* HfZrO4 (space group Pc), nitrogen–lanthanum defect pair (N_{O}–La_{Zr}), polar orthorhombic phase, Hf and Zr in alternate (001) planes, charge +1, spin 1/2, on the O site with 2 Hf and 2 Zr at a mean 2.19 Å, about C1 symmetry, nucleus: N with 1 O at 1.35 Å, 1 Hf at 2.14 Å, 1 Zr at 2.17 Å and 1 La at 2.67 Å, part of the defect and with the most spin: HSE06 net p spin on the atom (in its PAW sphere) 0.451 electrons
* monoclinic ZrO2 (space group P21/c), nitrogen–magnesium defect pair (N_{O}–Mg_{Zr}), charge 0, spin 1/2, on the O site with 3 Zr at a mean 2.09 Å, about C1 symmetry, nucleus: O with 1 N at 1.37 Å, 1 Mg at 2.16 Å and 1 Zr at 2.22 Å, 1.37 Å from the atom with the most spin: HSE06 net p spin on the atom (in its PAW sphere) 0.145 electrons
* w-AlN, oxygen–lithium defect pair (O_{N}–Li_{Al}), charge +1, spin 1, about Cs symmetry, nucleus: N with 3 Al at 1.86 Å and 1 Li at 1.98 Å, 3.28 Å from the atom with the most spin: HSE06 net p spin on the atom (in its PAW sphere) 0.097 electrons
* monoclinic Ga2O3, lithium atom occupying a gallium lattice site, charge +1, spin 3/2, on the Ga site with 4 O at a mean 1.84 Å, about Cs symmetry, nucleus: O with 2 Ga at 1.89 to 2.01 Å and 1 Li at 1.92 Å, 2.98 Å from the atom with the most spin, mean of 2 alike: HSE06 (remark: the ground state is unsure) net p spin on the atom (in its PAW sphere) 0.663 electrons
* corundum (Al2O3), hydrogen–lanthanum defect pair (H_{i}–La_{Al}), charge 0, spin 1/2, about C1 symmetry, nucleus: O with 4 Al at 1.88 to 2.02 Å and 1 H at 2.00 Å, 2.0 Å from the atom with the most spin: HSE06 (remark: this charge is never the stable one) net p spin on the atom (in its PAW sphere) 0.046 electrons
* rutile GeO2 (space group P42/mnm), silicon–arsenic defect pair (Si_{Ge}–As_{Ge}), charge 0, spin 1/2, about C2v symmetry, nucleus: O with 3 Ge at 1.88 to 1.90 Å, 4.34 Å from the atom with the most spin, mean of 2 alike: HSE06 (remark: this charge is never the stable one) net p spin on the atom (in its PAW sphere) 0.006 electrons
* monoclinic HfO2 (space group P21/c), iridium atom occupying a hafnium lattice site, charge 0, spin 1/2, about C1 symmetry, nucleus: O with 3 Hf at 2.08 to 2.13 Å, 2.67 Å from the atom with the most spin: HSE06 net p spin on the atom (in its PAW sphere) 0.051 electrons
* cubic GaP, oxygen–magnesium defect pair (O_{P}–Mg_{Ga}), charge -1, spin 1/2, about Cs symmetry, nucleus: O with 2 Ga at 1.94 Å and 1 Mg at 2.00 Å, part of the defect, 2.89 Å from the atom with the most spin: HSE06 net p spin on the atom (in its PAW sphere) 0.040 electrons